Q: What does DFT (r2SCAN) give for InSbS2 (P1, No. 1)?
A: The enthalpy of formation is -0.3 eV atom⁻¹.

Task: estimate the r2SCAN+D4 result for PtI2 (C2/m, No. 12).
Answer: enthalpy of formation -0.1 eV atom⁻¹
Measurements on PtI2 (phase not stated) find a formation enthalpy of -0.0587 eV/atom (298.15 K).

Task: estimate the DFT (r2SCAN) result for TiIr2Zn (Fm-3m, No. 225).
Answer: enthalpy of formation -0.8 eV atom⁻¹

Q: What does DFT (r2SCAN) give for Na2CuAuH6 (I4/mmm, No. 139)?
A: The enthalpy of formation is -0.1 eV atom⁻¹.

Task: estimate the DFT (r2SCAN) result for Cs2LuF5 (Amm2).
Answer: enthalpy of formation -3.7 eV atom⁻¹

Q: What does DFT (r2SCAN) give for KAg2As (P4/nmm)?
A: The enthalpy of formation is -0.3 eV atom⁻¹.

Q: What does DFT (r2SCAN) give for Ti4InB4C (R3m, No. 160)?
A: The enthalpy of formation is -0.9 eV atom⁻¹.

Task: estimate the DFT (r2SCAN) result for LiGa2 (Imma, No. 74).
Answer: enthalpy of formation -0.3 eV atom⁻¹

Q: What does r2SCAN+rVV10 give for BeP2O6 (P1, No. 1)?
A: The enthalpy of formation is -2.5 eV atom⁻¹.

Q: What does DFT (r2SCAN) give for LiTlTeO3 (R3m, No. 160)?
A: The enthalpy of formation is -1.3 eV atom⁻¹.

Task: estimate the hybrid DFT (HSE06) result for Li4TcO5 (I4/m, No. 87).
Answer: enthalpy of formation -1.8 eV atom⁻¹

Task: estimate the r2SCAN+U result for Pb2CoTaO6 (Fm-3m) (no spin).
Answer: enthalpy of formation -1.9 eV atom⁻¹

Task: estimate the DFT (r2SCAN) result for Sc2Fe3Si5 (P4/mnc).
Answer: enthalpy of formation -0.5 eV atom⁻¹

Task: estimate the DFT (r2SCAN) result for Sr4NiPdCu2 (Pmm2).
Answer: enthalpy of formation -0.2 eV atom⁻¹

Task: estimate the DFT-PBE result for CaPtAl6 (P4/mmm, No. 123).
Answer: enthalpy of formation -0.5 eV atom⁻¹

Task: estimate the r2SCAN+rVV10 result for Hg3Zn2(PO4)2 (P21/c, No. 14).
Answer: enthalpy of formation -1.7 eV atom⁻¹

Task: estimate the DFT (r2SCAN) result for MnCoRhGe (F-43m, No. 216).
Answer: enthalpy of formation -0.4 eV atom⁻¹

Q: What does DFT-PBE give for Ba2Ag3Ge5 (P-4m2, No. 115)?
A: The enthalpy of formation is -0.3 eV atom⁻¹.

Task: estimate the r2SCAN+rVV10 result for CaGeTe2 (P4/mmm, No. 123).
Answer: enthalpy of formation -0.9 eV atom⁻¹

Task: estimate the DFT (r2SCAN) result for LiTi2Zn2Al (P4/mmm).
Answer: enthalpy of formation -0.3 eV atom⁻¹

Q: What does DFT (r2SCAN) give for NaCoC4O4 (P-43m)?
A: The enthalpy of formation is -0.8 eV atom⁻¹.

Q: What does DFT (r2SCAN) give for shandite-type Ni3Pb2Se2 (R-3m)?
A: The enthalpy of formation is -0.3 eV atom⁻¹.

Task: estimate the DFT (r2SCAN) result for Nd3Cu4Sn4 (Immm).
Answer: enthalpy of formation -0.6 eV atom⁻¹

Task: estimate the DFT (r2SCAN) result for Ca2ScNbO6 (C2/m, No. 12).
Answer: enthalpy of formation -3.4 eV atom⁻¹